First-principles data

Formula  Symmetry  System  Theory  Remark  Magnetic moment per atom [μB/atom]
monoclinic CrTiCN  Cm  under biaxial strain of +1.5% in the (001) plane  LDA  -  0.00
HfMoTi2O8  Pmmm  -  vdW-DF-cx  -  0.15
rhombohedral IrCo  R-3m  [11-20] axis strained uniaxially by +0.8%  AM05  not the ground state  0.72
orthorhombic Na2MnCl4  Pbam  alternating spin-up and spin-down (010) planes  RPBE  -  0.00
KMnF3  P4/mmm  -  optB88-vdW  -  0.00
monoclinic NiPt2P2O10  P2_1/c  -  r2SCAN  -  0.00
tetragonal rutile vanadium dioxide  -  -  PBEsol  -  0.33
triclinic La4Ti2VO12  P-1  -  r2SCAN  -  0.05